Formula  Space group  Case  Functional  Remark  Magnetic moment [μ_B/atom]
β-BiFeO3  Pnma  (100) surface, 8.3 Å film  r²SCAN+rVV10  not the ground state  1.00